DFT results

When the recoil ejection of OH from the surface of Si0.5Ge0.5(100)-(2×1), with one H on each dimer atom, then modified (added O: 13.1 per nm²) (kick along the outward normal to the group OH as a whole, which has 1 O-Si bond to the surface and whose O lies 0.26 Å below the highest atom, 1.22 nm² cell at 0 K, one trajectory after a recoil of 7.268 eV) is calculated with r2SCAN molecular dynamics, the atomic-sphere magnetic moment of the OH group at t = 6.23 fs is 0.00 μB, the atomic-sphere magnetic moment of the OH group at t = 13.83 fs is 0.00 μB, the atomic-sphere magnetic moment of the OH group at t = 22.8 fs is 0.47 μB, the atomic-sphere magnetic moment of the OH group at t = 34.8 fs is 0.63 μB, the atomic-sphere magnetic moment of the OH group at t = 49.8 fs is 0.67 μB and the atomic-sphere magnetic moment of the OH group at t = 66.3 fs is 0.67 μB.